Task: estimate the PBE0-D3(BJ)/SMD//B3LYP-D4 result for the aqueous oxidation of the Ge-Ge bond of Ge(GeH3)2F-GeH3 (a cluster model of germanium) by H2O2 (3 further explicit waters, etchant at 1 mol/L, multistep oxidation) (remark: this method missed its lab check; the change with temperature is unreliable; ωB97M-V's barriers for Ge and SiGe are far above those from measured etch rates).
Answer: log10(k_Eyring/s⁻¹) per bond at 80 °C with 1 mol/L etchant -6.9

Task: estimate the r2SCAN-D4/SMD//B3LYP-D4 result for Si–Sn bond cleavage in SiF3-SnH3 (a cluster model of SiGeSn) by F⁻ in aqueous solution (3 further explicit waters, etchant at 1 mol/L, associative path) (remark: this method missed its lab check; the change with temperature is unreliable; rough, as its top isn't a saddle).
Answer: log10(k_Eyring/s⁻¹) per bond at 80 °C with 1 mol/L etchant 7.5

Q: What does r2SCAN-D4/SMD//B3LYP-D4 give for the aqueous oxidation of the Si-H bond of SiF3-H by peracetic acid (3 further explicit waters, etchant at 1 mol/L, multistep oxidation) (remark: this method missed its lab check; the change with temperature is unreliable; B3LYP-D4 and ωB97M-V disagree, so the saddle may be misplaced)?
A: The log10(k_Eyring/s⁻¹) per bond at 80 °C with 1 mol/L etchant is 7.7.

Task: estimate the ωB97M-V/C-PCM//B3LYP-D4 result for OH⁻ attack on a SiH(GeH3)F-GeH3 cluster representing SiGe with Si–Ge bond rupture in aqueous medium (3 further explicit waters, etchant at 1 mol/L, associative path) (remark: this method missed its lab check; the change with temperature is unreliable; rough, as its top isn't a saddle; ωB97M-V's barriers for Ge and SiGe are far above those from measured etch rates).
Answer: log10(k_Eyring/s⁻¹) per bond at 80 °C with 1 mol/L etchant 6.0

Task: estimate the PBE0-D3(BJ)/SMD//B3LYP-D4 result for HF2⁻ attack on an In(OH)F(H2O)-NHIn(OH)2(H2O) cluster representing InN with In–N bond rupture in aqueous medium (3 further explicit waters, etchant at 1 mol/L, a path on which the metal first binds the new group) (remark: this method missed its lab check; the change with temperature is unreliable; the metal has fewer neighbors than in many solids, so may react far more easily than its film; the metal may hold too few waters; ωB97M-V's barriers on metals are below measured ones; forms with a further bridge, which can be much lower, were left out).
Answer: log10(k_Eyring/s⁻¹) per bond at 80 °C with 1 mol/L etchant 2.4

Task: estimate the LC-ωPBE-D3(BJ)/SMD//B3LYP-D4 result for the aqueous cleavage of the Si-H bond of Si(GeH3)F2-H (a cluster model of SiGe) by OH⁻ (3 further explicit waters, etchant at 1 mol/L, associative path) (remark: this method missed its lab check; the change with temperature is unreliable; another path, with a much lower barrier, may be taken instead).
Answer: log10(k_Eyring/s⁻¹) per bond at 80 °C with 1 mol/L etchant 1.0

Q: What does PBE0-D3(BJ)/SMD//B3LYP-D4 give for the Si-O bond-breaking step in wet etching of Al silicate by aqueous H3PO4 (cluster model Si(OH)3-OAl(OH)2(H2O)) (3 further explicit waters, etchant at 1 mol/L, associative path) (remark: this method missed its lab check; the change with temperature is unreliable; the metal has fewer neighbors than in many solids, so may react far more easily than its film; the metal may hold too few waters; forms with a further bridge, which can be much lower, were left out)?
A: The log10(k_Eyring/s⁻¹) per bond at 80 °C with 1 mol/L etchant is 3.9 and the log10(k_Eyring/s⁻¹) per bond at 160 °C with 1 mol/L etchant is 4.6.

Q: What does DLPNO-CCSD(T)/CBS//B3LYP-D4 plus ωB97M-V/SMD solvation give for the aqueous cleavage of the Al-O bond of [Al(OH)(H2O)4-OH2]²⁺ by water (3 further explicit waters, in pure water, water exchange) (remark: this method missed its lab check; the change with temperature is unreliable; continuum solvation is poor at so high a charge; ωB97M-V's barriers on metals are below measured ones)?
A: The log10 of the reaction rate per bond in 1/s from the Eyring equation for pure water at 80 °C is 8.7 and the log10 of the reaction rate per bond in 1/s from the Eyring equation for pure water at 160 °C is 8.1.

Task: estimate the PBE0-D3(BJ)/SMD//B3LYP-D4 result for the hydrolysis of the Si–N linkage of the Si(OH)2-NH moiety in a ring-shaped silicon nitride model cluster, Si(OH)2NH(SiH2NH)2, in water with H3O⁺ acting as the acid (3 further explicit waters, etchant at 1 mol/L, associative path) (remark: this method missed its lab check; the change with temperature is unreliable; ωB97M-V's Si-N barriers are far below those from measured etch rates).
Answer: log10(k_Eyring/s⁻¹) per bond at 80 °C with 1 mol/L etchant 4.9 and log10(k_Eyring/s⁻¹) per bond at 160 °C with 1 mol/L etchant 4.1

Task: estimate the PBE0-D3(BJ)/SMD//B3LYP-D4 result for the aqueous cleavage of the Si-F bond of Si(OSiH3)2(OH)-F (a cluster model of fluorinated SiO2) by water (3 further explicit waters, in pure water, associative path) (remark: this method missed its lab check; the change with temperature is unreliable).
Answer: log10 of the reaction rate per bond in 1/s from the Eyring equation for pure water at 80 °C 1.9 and log10 of the reaction rate per bond in 1/s from the Eyring equation for pure water at 160 °C 2.2

Q: What does r2SCAN-D4/SMD//B3LYP-D4 give for the aqueous cleavage of the Ge-Si bond of GeF3-SiH3 (a cluster model of SiGe) by water (3 further explicit waters, in pure water, associative path) (remark: this method missed its lab check; the change with temperature is unreliable; ωB97M-V's barriers for Ge and SiGe are far above those from measured etch rates)?
A: The log10 of the reaction rate per bond in 1/s from the Eyring equation for pure water at 80 °C is -11.8 and the log10 of the reaction rate per bond in 1/s from the Eyring equation for pure water at 160 °C is -8.7.

Task: estimate the PBE0-D3(BJ)/SMD//B3LYP-D4 result for the aqueous oxidation of the Si-Si bond of SiF3-SiH3 (a cluster model of silicon) by HO2⁻ (3 further explicit waters, etchant at 1 mol/L, multistep oxidation) (remark: this method missed its lab check; the change with temperature is unreliable).
Answer: log10(k_Eyring/s⁻¹) per bond at 80 °C with 1 mol/L etchant 3.3

Task: estimate the r2SCAN-D4/SMD//B3LYP-D4 result for H3PO4-assisted hydrolysis of the Si–N bond in SiH2(NH2)-NHSiH3 (a cluster model of H-rich nitride or polysilazane) in aqueous solution (3 further explicit waters, etchant at 1 mol/L, associative path) (remark: this method missed its lab check; the change with temperature is unreliable; probably overstates the barrier, as another protonated group would leave first; ωB97M-V's Si-N barriers are far below those from measured etch rates).
Answer: log10(k_Eyring/s⁻¹) per bond at 80 °C with 1 mol/L etchant 8.2 and log10(k_Eyring/s⁻¹) per bond at 160 °C with 1 mol/L etchant 8.6

Task: estimate the r2SCAN-D4/SMD//B3LYP-D4 result for the aqueous cleavage of the Si-Si bond of SiH(OH)-SiH2 in the ring SiH(OH)(SiH2)3 (a cluster model of amorphous silicon) by F⁻ (3 further explicit waters, etchant at 1 mol/L, associative path) (remark: this method missed its lab check; the change with temperature is unreliable).
Answer: log10(k_Eyring/s⁻¹) per bond at 80 °C with 1 mol/L etchant 6.2

Q: What does DLPNO-CCSD(T)/CBS//B3LYP-D4 plus ωB97M-V/SMD solvation give for HF2⁻-mediated Si–N bond breaking in the Si(NH2)2F-NHSiH3 cluster model of silicon nitride in water (2 further explicit waters, etchant at 1 mol/L, associative path) (remark: this method missed its lab check; the change with temperature is unreliable; probably overstates the barrier, as another protonated group would leave first; ωB97M-V's Si-N barriers are far below those from measured etch rates)?
A: The log10(k_Eyring/s⁻¹) per bond at 80 °C with 1 mol/L etchant is 3.8.

Q: What does r2SCAN-D4/SMD//B3LYP-D4 give for NH3-mediated Al–O bond scission in the Al2O3 model cluster Al(OH)2(H2O)-OAl(OH)2(H2O) in water (3 further explicit waters, etchant at 1 mol/L, a path on which the metal first binds the new group) (remark: this method missed its lab check; the change with temperature is unreliable; the metal has fewer neighbors than in many solids, so may react far more easily than its film; the metal may hold too few waters; ωB97M-V's barriers on metals are below measured ones; forms with a further bridge, which can be much lower, were left out)?
A: The log10(k_Eyring/s⁻¹) per bond at 80 °C with 1 mol/L etchant is 5.3.

Q: What does LC-ωPBE-D3(BJ)/SMD//B3LYP-D4 give for the aqueous cleavage of the Si-O bond of Si(CH3)3-OSi(OH)3 (a cluster model of a silylated oxide or low-k film) by OH⁻ with N(CH3)4⁺ (3 further explicit waters, etchant at 1 mol/L, its parts already together, associative path) (remark: this method missed its lab check; the change with temperature is unreliable)?
A: The per-bond log10 TST rate (rate in s⁻¹) for 1 M preassociated etchant at T = 80 °C is 0.0.

Task: estimate the r2SCAN-D4/SMD//B3LYP-D4 result for HF-mediated Mo–O bond scission in the MoO3 model cluster MoO2(OH)-OMoO2OH in water (3 further explicit waters, etchant at 1 mol/L, a path on which the metal first binds the new group) (remark: this method missed its lab check; the change with temperature is unreliable; the metal has fewer neighbors than in many solids, so may react far more easily than its film; the metal may hold too few waters; ωB97M-V's barriers on metals are below measured ones; forms with a further bridge, which can be much lower, were left out).
Answer: log10(k_Eyring/s⁻¹) per bond at 80 °C with 1 mol/L etchant 5.9

Task: estimate the ωB97M-V/C-PCM//B3LYP-D4 result for the wet chemical oxidation of the Si-Ge bond in SiGe (cluster model Si(GeH3)F2-GeH3) by HO2⁻ in water (3 further explicit waters, etchant at 1 mol/L, multistep oxidation) (remark: this method missed its lab check; the change with temperature is unreliable; another path, with a much lower barrier, may be taken instead; ωB97M-V's barriers for Ge and SiGe are far above those from measured etch rates).
Answer: log10(k_Eyring/s⁻¹) per bond at 80 °C with 1 mol/L etchant 7.5

Task: estimate the LC-ωPBE-D3(BJ)/SMD//B3LYP-D4 result for the splitting of the germanium–hydrogen bond of Ge(SiH3)3–H (a cluster mimicking SiGe) by HF dissolved in water (3 further explicit waters, etchant at 1 mol/L, direct path with no adduct) (remark: this method missed its lab check; the change with temperature is unreliable; ωB97M-V's barriers for Ge and SiGe are far above those from measured etch rates).
Answer: log10(k_Eyring/s⁻¹) per bond at 80 °C with 1 mol/L etchant -10.7

Q: What does ωB97M-V/C-PCM//B3LYP-D4 give for OH⁻ attack on a Hf(OH)3-OHf(OH)3 cluster representing HfO2 with Hf–O bond rupture in aqueous medium (1 further explicit water, etchant at 1 mol/L, hydrolysis) (remark: this method missed its lab check; the change with temperature is unreliable; the metal has fewer neighbors than in many solids, so may react far more easily than its film; the metal may hold too few waters; with so few waters the separated reactants lie too high, so the etchant seems too reactive; ωB97M-V's barriers on metals are below measured ones; forms with a further bridge, which can be much lower, were left out)?
A: The log10(k_Eyring/s⁻¹) per bond at 80 °C with 1 mol/L etchant is 1.3.

Q: What does LC-ωPBE-D3(BJ)/SMD//B3LYP-D4 give for the aqueous cleavage of the Si-O bond of Si(CH2NH2)(OH)2-OSiH3 (a cluster model of a low-k film or a silane's monolayer) by HF2⁻ (3 further explicit waters, etchant at 1 mol/L, associative path) (remark: this method missed its lab check; the change with temperature is unreliable)?
A: The log10(k_Eyring/s⁻¹) per bond at 80 °C with 1 mol/L etchant is 5.2.

Task: estimate the LC-ωPBE-D3(BJ)/SMD//B3LYP-D4 result for the aqueous oxidation of the Ge-H bond of GeH(GeH3)2-H (a cluster model of germanium) by H2O2 with HCl (3 further explicit waters, etchant at 1 mol/L, its parts already together, one-step oxidation) (remark: this method missed its lab check; the change with temperature is unreliable; B3LYP-D4 and ωB97M-V disagree, so the saddle may be misplaced; ωB97M-V's barriers for Ge and SiGe are far above those from measured etch rates).
Answer: per-bond log10 TST rate (rate in s⁻¹) for 1 M preassociated etchant at T = 80 °C -10.0

Task: estimate the ωB97M-V/C-PCM//B3LYP-D4 result for the aqueous cleavage of the Si-H bond of Si(OSiH3)3-H (a cluster model of silicon's native oxide) by water (helped by H3PO4) (3 further explicit waters, etchant at 1 mol/L, associative path) (remark: this method missed its lab check; the change with temperature is unreliable).
Answer: log10(k_Eyring/s⁻¹) per bond at 80 °C with 1 mol/L etchant -5.6 and log10(k_Eyring/s⁻¹) per bond at 160 °C with 1 mol/L etchant -4.2

Q: What does PBE0-D3(BJ)/SMD//B3LYP-D4 give for the aqueous-phase reaction in which ClO⁻ oxidizes the Ge-Ge bond of the germanium model cluster GeH2(GeH3)-GeH3 (3 further explicit waters, etchant at 1 mol/L, one-step oxidation) (remark: this method missed its lab check; the change with temperature is unreliable; ωB97M-V's barriers for Ge and SiGe are far above those from measured etch rates)?
A: The log10(k_Eyring/s⁻¹) per bond at 80 °C with 1 mol/L etchant is -5.5.

Q: What does r2SCAN-D4/SMD//B3LYP-D4 give for splitting of Si(CH3)3–OSiH3 (a cluster mimicking low-k organosilica) at the Si–O bond by HCl under aqueous conditions (3 further explicit waters, etchant at 1 mol/L, its parts already together, direct path with no adduct) (remark: this method missed its lab check; the change with temperature is unreliable)?
A: The per-bond log10 TST rate (rate in s⁻¹) for 1 M preassociated etchant at T = 80 °C is -3.2.

Task: estimate the DLPNO-CCSD(T)/CBS//B3LYP-D4 plus ωB97M-V/SMD solvation result for aqueous-phase Si–H hydrolysis of Si(OH)2F-H by H2O (3 further explicit waters, in pure water, associative path) (remark: this method missed its lab check; the change with temperature is unreliable).
Answer: log10 of the reaction rate per bond in 1/s from the Eyring equation for pure water at 80 °C -2.4 and log10 of the reaction rate per bond in 1/s from the Eyring equation for pure water at 160 °C -1.1

Q: What does DLPNO-CCSD(T)/CBS//B3LYP-D4 plus ωB97M-V/SMD solvation give for the aqueous cleavage of the Ti-N bond of Ti(OH)3-NH2 (a cluster model of the oxidised surface of a nitride of Ti) by F⁻ (3 further explicit waters, etchant at 1 mol/L, a path on which the metal first binds the new group) (remark: this method missed its lab check; the change with temperature is unreliable; the metal has fewer neighbors than in many solids, so may react far more easily than its film; the metal may hold too few waters; ωB97M-V's barriers on metals are below measured ones)?
A: The log10(k_Eyring/s⁻¹) per bond at 80 °C with 1 mol/L etchant is 8.0.

Q: What does PBE0-D3(BJ)/SMD//B3LYP-D4 give for neutral In–As bond hydrolysis in InCl2(H2O)–AsH2 (InAs cluster model) in water (3 further explicit waters, in pure water, hydrolysis) (remark: this method missed its lab check; the change with temperature is unreliable; the metal has fewer neighbors than in many solids, so may react far more easily than its film; the metal may hold too few waters; ωB97M-V's barriers on metals are below measured ones)?
A: The log10 of the reaction rate per bond in 1/s from the Eyring equation for pure water at 80 °C is 0.3 and the log10 of the reaction rate per bond in 1/s from the Eyring equation for pure water at 160 °C is 0.9.

Task: estimate the r2SCAN-D4/SMD//B3LYP-D4 result for the aqueous cleavage of the Ta-N bond of TaO(OH)2-NHTaO(OH)2 (a cluster model of the oxidised surface of a nitride of Ta) by water (3 further explicit waters, in pure water, hydrolysis) (remark: this method missed its lab check; the change with temperature is unreliable; the metal has fewer neighbors than in many solids, so may react far more easily than its film; the metal may hold too few waters; ωB97M-V's barriers on metals are below measured ones; forms with a further bridge, which can be much lower, were left out).
Answer: log10 of the reaction rate per bond in 1/s from the Eyring equation for pure water at 80 °C 6.7 and log10 of the reaction rate per bond in 1/s from the Eyring equation for pure water at 160 °C 7.9

Task: estimate the r2SCAN-D4/SMD//B3LYP-D4 result for OH⁻ attack on a B(OH)2-NHSiH3 cluster representing SiBN with B–N bond rupture in aqueous medium (3 further explicit waters, etchant at 1 mol/L, associative path) (remark: this method missed its lab check; the change with temperature is unreliable).
Answer: log10(k_Eyring/s⁻¹) per bond at 80 °C with 1 mol/L etchant 3.6

Q: What does ωB97M-V/C-PCM//B3LYP-D4 give for Si-O acid hydrolysis of Si(OH)F2-OH by H3O⁺(aq) (3 further explicit waters, etchant at 1 mol/L, associative path) (remark: this method missed its lab check; the change with temperature is unreliable; probably too high, as the hydronium must stay beside the bond)?
A: The log10(k_Eyring/s⁻¹) per bond at 80 °C with 1 mol/L etchant is 1.7 and the log10(k_Eyring/s⁻¹) per bond at 160 °C with 1 mol/L etchant is 2.0.